r2SCAN meta-GGA gives tetragonal FePd<sub>5</sub>Cu<sub>4</sub> (P4/mmm, tetragonal) a ⟨V<sub>Bader</sub>⟩(Fe) of 10.4 Å3, a ⟨V<sub>Bader</sub>⟩(Pd) of 15.9 Å3 and a ⟨V<sub>Bader</sub>⟩(Cu) of 11.0 Å3.